Task: estimate the DFT-PBE result for a manganese substitutional on ruthenium (next to 1 Ge, 6 Ru and 6 Si) in Ru4GeSi3 (R3, No. 146) (1 of 16 replaced).
Answer: total spin magnetic moment of the cell 1 μB and highest spin moment of any atom 1.104 μB